We ran TASK on r²SCAN geometries on P4̅m2 InAlP2 with Te at 6.8×10²⁰ cm⁻³ on 3.12% of P sites (atomically ordered alloy, neutral dopants on a regular lattice, r2SCAN cell of the dopant-free crystal, SOC off) (remark: not checked against measurements) and found that its number of free electrons per dopant is 1.
When heavily doped AlP (F-43m) with 3.12% substitution of Al by Si ([Si] = 7.6×10²⁰ cm⁻³) (neutral dopants in a periodic supercell, undoped r2SCAN lattice parameters, without SOC) is calculated with HSE06 on r²SCAN geometries (remark: not checked against measurements), the number of free electrons per dopant is 1 and the calculated band gap of the undoped host is 2.285 eV.
We ran r2SCAN on AlN (space group P6_3mc) doped with 6.7×10²⁰ cm⁻³ of O replacing 1.39% of the N atoms (neutral dopants in a periodic supercell, undoped r2SCAN lattice parameters, without SOC) (remark: not checked against measurements; one dopant per cell can't show mixed charge states) and found that its number of free electrons per dopant is 1.
When In2O3 (Ia-3) doped with hydrogen to 4.8×10²⁰ cm⁻³ (1.04% of the oxygen sites) (neutral dopants in a periodic supercell, undoped r2SCAN lattice parameters, without SOC) is calculated with r2SCAN (remark: not checked against measurements), the number of free electrons per dopant is 1.
We ran r2SCAN on In2O3 (Ia-3) doped with tellurium to 9.5×10²⁰ cm⁻³ (3.12% of the indium sites) (neutral dopant in a periodic supercell, site coordinated by 6 O, undoped r2SCAN lattice parameters, site symmetry 3, without SOC) (remark: not checked against measurements; another form is close in energy, and other methods may prefer it; one dopant per cell can't show mixed charge states) and found that its number of free electrons per dopant is 1.
When GaN (P63mc) with Cl on 2.78% of the N sites (1.2×10²¹ cm⁻³) (periodic array of neutral dopants, at the undoped r2SCAN lattice, no spin-orbit coupling) is calculated with LAK on r²SCAN geometries (remark: not checked against measurements), the number of free electrons per dopant is 2.
We ran HSE06 on r²SCAN geometries on Ta_Ti-doped cubic SrTiO3 (Pm-3m) at 12.5% Ti-site occupancy (2.1×10^21 cm^-3) (neutral dopants in a periodic supercell, undoped r2SCAN lattice parameters, without SOC) (remark: not checked against measurements; forms that distort the whole host were lower) and found that its number of free electrons per dopant is 1.
We ran HSE06 on r²SCAN geometries on Al-doped Zn2SnO4 (P4122), 6.25% Al_Zn, 1.5×10²¹ cm⁻³ (neutral dopant in a periodic supercell, site coordinated by 6 O, undoped r2SCAN lattice parameters, site symmetry 2, without SOC) (remark: not checked against measurements) and found that its number of free electrons per dopant is 1 and its calculated band gap of the undoped host is 3.226 eV.
We ran TASK on r²SCAN geometries on α-Ga2O3 (R-3c) with Sn/(Sn+Ga) = 6.25% (2.6×10²¹ cm⁻³) (neutral dopants in a periodic supercell, undoped r2SCAN lattice parameters, without SOC) (remark: not checked against measurements) and found that its number of free electrons per dopant is 1.
When substitutionally Ga-doped MgZnO2 (Pmc21, 6.25% of Mg sites, 1.3×10²¹ cm⁻³) (atomically ordered alloy, neutral dopants on a regular lattice, r2SCAN cell of the dopant-free crystal, SOC off) is calculated with r2SCAN (remark: not checked against measurements), the number of free electrons per dopant is 1.
We ran LAK on r²SCAN geometries on heavily thallium-doped ZnO (P63mc, 6.25% of the zinc replaced, 2.6×10²¹ dopant atoms/cm³) (neutral dopants in a periodic supercell, undoped r2SCAN lattice parameters, without SOC) (remark: not checked against measurements; one dopant per cell can't show mixed charge states) and found that its number of free electrons per dopant is 1.
We ran LAK on r²SCAN geometries on R3m-structured InGaZnO4 with 4.9×10²⁰ Ta atoms per cubic centimeter in place of 4% of its Ga atoms (host crystal with unmixed Ga and Zn layers at its undoped r2SCAN lattice constants, regularly spaced neutral dopants, without spin-orbit effects) (remark: not checked against measurements) and found that its number of free electrons per dopant is 2.
When H_O-doped cubic SrTiO3 (Pm-3m) at 2.08% O-site occupancy (1.0×10^21 cm^-3) (neutral dopants in a periodic supercell, undoped r2SCAN lattice parameters, without SOC) is calculated with r2SCAN (remark: not checked against measurements), the number of free electrons per dopant is 1.